Computed values

* LaRu$_{2}$Sb$_{2}$ (101) surface in I4/mmm, no. 139, 8.2 Å film: N12 (remark: doubtful: it includes the strain energy of another functional's geometry) surface energy 1.38 J/m2
* AuAg$_{2}$Sn$_{4}$ (001) surface in C2/m, no. 12, 11.0 Å film: DFT (r2SCAN) surface energy 0.60 J/m2
* Cu5Al2Si in I4/mmm, (100) surface, 7.5 Å film: r²SCAN+D4 (remark: doubtful: the cells may differ in a second way, such as a distortion that only some of them made, so their differences needn't come from the stated change) surface energy 1.57 J/m2
* Ti2NbIn in Fm-3m, (110) surface, 11.6 Å film: vdW-DF-cx (remark: doubtful: it includes the strain energy of another functional's geometry) surface energy 2.10 J/m2
* half-Heusler ZrPdGe (110) surface, 4.3 Å film: DFT (r2SCAN) (remark: doubtful) surface energy 1.77 J/m2
* Pb$_{4}$GeTe$_{5}$ (110) surface in I4, no. 79, 14.2 Å film: DFT-LDA (remark: doubtful: it includes the strain energy of another functional's geometry) surface energy 0.38 J/m2
* MnAuAg (100) surface in I4mm, no. 107, 8.3 Å film: DFT (PBEsol) surface energy 1.56 J/m2
* layered perovskite distrontium ruthenate (001) surface in I4/mmm, no. 139, 19.0 Å film: vdW-DF-cx (remark: doubtful: it includes the strain energy of another functional's geometry) surface energy 0.93 J/m2